Computed values

| Compound | Space group | Theory | Magnetization M [μB/atom] |
|---|---|---|---|
| Zn₄Fe₁₁O₂₀ | I4₁/a | r2SCAN+U | 0.00 |
| ScTiOsAu | P4/nmm | DFT-PBEsol | 0.00 |